{"compound": "isolated Mo adatom on Cu(110) under 1.5% biaxial compressive strain", "method": "r2SCAN+rVV10", "remark": "this method missed its lab check on metal adatoms; functionals disagree on its spin; one such structure, met by chance", "free-atom-referenced adsorption energy once the atom has entered or restructured the surface [eV]": -3.336}